First-principles data

* Hg5SSe4 (space group No. 160): SCAN calculated band-gap energy 0.00 eV